DFT results

When α-In2Se3-type monolayer In2Se2Te (Se-In-Se-In-Te, bottom to top) (polar phase with the 4-coordinated metal on the bottom, coherent switching at fixed cell from the state with the 4-fold metal below and 6-fold above, s: path length over all atoms) is calculated with r²SCAN+rVV10 (remark: not checked against measurements; rough, as the gap is nearly or fully closed), the height of the middle anion above the metals' mean at s = 0.38 Å is 0.43 Å, the height of the middle anion above the metals' mean at s = 0.77 Å is 0.39 Å, the height of the middle anion above the metals' mean at s = 1.16 Å is 0.33 Å, the height of the middle anion above the metals' mean at s = 1.54 Å is 0.26 Å, the height of the middle anion above the metals' mean at s = 1.93 Å is 0.17 Å and the height of the middle anion above the metals' mean at s = 2.34 Å is 0.07 Å.